Computed values

r2SCAN+rVV10 predicts that (dimethylamino)silane on clean Au(111) (molecular adsorption, coverage 0.86 nm⁻²) (remark: the real surface's reconstruction is left out) has a shortest adsorbate–surface N–Au distance of 2.53 Å, a largest Δr(Si–N) upon adsorption of 0.047 Å and a largest Δr(C–N) upon adsorption of 0.020 Å.